Simulation summary

* ZrGeO4 (space group Cmmm, orthorhombic), -1.5% (010) biaxial strain: PBEsol strain energy E_s 10.77 meV per atom, mean biaxial stress (tension positive) -10.55 GPa
* Hg2PdRb2Cl8 (space group C2/m, monoclinic), strained +2.25% in shear between [010] and [001]: PBEsol strain energy E_s -0.056 meV per atom, shearing stress (τ) 0.019 GPa
* MgCs2I2Cl2 (space group I4/mmm, tetragonal), -1.5% uniaxial deformation along [100]: LDA strain energy E_s 0.791 meV per atom, uniaxial stress σ (positive in tension) -0.498 GPa
* sphalerite (ZnS), -2% (110) biaxial strain: MS-PBEl strain energy E_s 7.193 meV per atom, mean biaxial stress (tension positive) -2.699 GPa
* HgCdSTe (space group Pmm2, orthorhombic), +0.8% (001) biaxial strain: Stillinger-Weber (force field) strain energy E_s 0.695 meV per atom, mean biaxial stress (tension positive) 0.477 GPa
* Ga2Na2OSe3 (space group C2, monoclinic), +1% strain along [010], no Poisson relaxation: PET-OMat-S (machine-learned potential) strain energy E_s 0.416 meV per atom, uniaxial stress σ (positive in tension) 0.571 GPa
* Mg2PN3 (space group Cmc21), -0.5% uniaxial strain along [001]: SCAN+rVV10 strain energy E_s 0.175 meV per atom, uniaxial stress σ (positive in tension) -0.788 GPa
* Ir2SbAsSe2 (space group P21, monoclinic), -2.25% uniaxial deformation along [001]: PBEsol strain energy E_s 8.734 meV per atom, uniaxial stress σ (positive in tension) -6.742 GPa
* 2H-WS2, +2% strain along [1-100], no Poisson relaxation: rev-vdW-DF2 strain energy E_s 4.779 meV per atom, uniaxial stress σ (positive in tension) 4.539 GPa
* CuAu-ordered CuAlSe2 (space group P-4m2), +1.6% uniaxial strain along [110], other dimensions held: vdW-DF-cx (remark: doubtful: differences from other cells or methods may come from unequal k-meshes, smearings or other settings) strain energy E_s 1.312 meV per atom
* MgTe (space group R3m, rhombohedral), -1% (0001) biaxial strain: r2SCAN strain energy E_s 1.431 meV per atom, mean biaxial stress (tension positive) -0.685 GPa
* RbRaF6 (space group Pm-3), +2% uniaxial strain along [001]: PET-MAD-S 1.6 (machine-learned potential) strain energy E_s -3.577 meV per atom, uniaxial stress σ (positive in tension) -1.557 GPa